Computed values

compound; system; method; remark; +2/0 CTL referenced to the VBM of amorphous Hf0.5Zr0.5O2 [eV]
O-vacancy defect near the interface of an amorphous Hf0.5Zr0.5O2 film on amorphous SiO2; in the amorphous Hf0.5Zr0.5O2, 0.3 Å away from interface 1; DFT-HSE06; "one site in one model; a lower structure may be missing; this method missed its lab check"; 3.26